{"formula": "B1 C1 Co1 Gd1", "sg": "Cc, No. 9", "xc": "r2SCAN", "remark": "doubtful", "electronic density of states near the Fermi level (within about 0.4 eV) [states/eV per atom]": 0.415, "spin polarization near the Fermi level [%]": 39.45, "largest atomic spin magnetic moment [μB]": 7.050, "ΔE_mix vs. Cc GdCoC2 and Cc GdCoB2 [meV/atom]": -25.93}
{"formula": "Pd1 Pt5 Zn2", "sg": "Pbam, No. 55", "xc": "r2SCAN-L", "electronic density of states near the Fermi level (within about 0.4 eV) [states/eV per atom]": 0.805}